1. Hf diffusion in fcc Ir (bulk): RPBE (remark: the same calculation in r2SCAN missed its lab check) substitutional hafnium energy relative to the most stable hafnium state there 0.00 eV, energy of the Hf_Ir–v_Ir pair above the most favourable Hf configuration there 1.42 eV
2. bare (111) surface of Cu2O, etch step *Cu + *OH + HCl(g) → *Cu-Cl + H2O(g) (HCl turning OH into H2O; once the site has reacted with 1 HCl), supercell cross-section 1.24 nm²: HSE06-D3(BJ)//r2SCAN+rVV10 (remark: other bonds change too; the saddle covers only a later part of the step; the surface is metastable, as it has a lower form) calculated thin-slab energy gap at the reaction saddle point, taking surface states into account 2.00 eV
3. Al(N(CH3)2)F2 adspecies on the Al-terminated (10-11) surface of Ni2Al3: detailed balance with unit sticking on r2SCAN+rVV10//rev-vdW-DF2 (remark: the same calculation in rev-vdW-DF2 missed its lab check on binding energies) log10(k_des/s⁻¹) at 200 °C -14.3, log10(k_des/s⁻¹) at 300 °C -8.6, log10(k_des/s⁻¹) at 400 °C -4.7
4. amorphous SiO2 slab bearing 4.1 OH per square nanometer of surface, band of the twist of CH2 bonded to C and Si (mixed with the rock of CH3 bonded to C; the lower in wavenumber of 2 such; one mode per cell) at the reacting site after the step O-H* + O-Si(nPr)Cl2* → (O)2Si(nPr)Cl* + HCl (earlier: Si(nPr)Cl3 binds at O-H and loses Cl as HCl), supercell cross-section 1.5 nm²: r2SCAN+rVV10 (remark: not checked against measurements; one small patch, and a learned potential made the glass; the product may have lower forms) infrared intensity per cell for polarization perpendicular to the surface 0.4 km/mol